DFT results

Calculations on Hf₂GeO₆ (P321, trigonal) with r2SCAN+U yield a calculated direct band gap of 4.37 eV. With DFT-HSE06, we obtain for perovskite YScO₃ a calculated direct band gap of 6.33 eV. Calculations on NbVO₅ (P4₂/m, tetragonal) with DFT-r2SCAN yield a calculated direct band gap of 1.94 eV. With r2SCAN+U, we obtain for K₂Cu₃O₄ (C2/m, monoclinic) a calculated direct band gap of 1.37 eV. With DFT-HSE06, we obtain for SrC₂ (P2, monoclinic) a calculated direct band gap of 1.16 eV. Calculations on CsMnAs (P4/nmm) with DFT-HSE06 yield a calculated direct band gap of 1.63 eV. Calculations on Ag₃CuTeS (P1, triclinic) with HSE06+D3 yield a calculated direct band gap of 0.40 eV and a density of 7.65 g cm⁻³. Calculations on SrInRhO₄ (P1̄, triclinic) with DFT-r2SCAN yield a calculated direct band gap of 2.15 eV. With DFT-HSE06, we obtain for AgMo₂AsS₃ (Pm, monoclinic) a calculated direct band gap of 1.49 eV. With r2SCAN+rVV10, we obtain for Ba2CuZrN3 (Pmma) a calculated direct band gap of 0.91 eV. With DFT-HSE06, we obtain for AlF₃ (P4₂/m, tetragonal) a calculated direct band gap of 9.39 eV. In the lab, AlF3 (R-3c) shows a band gap of 11.0 eV (approximate value). Calculations on Ca₂AlVO₆ (I4₁/a, tetragonal) with DFT-HSE06 yield a calculated direct band gap of 3.58 eV.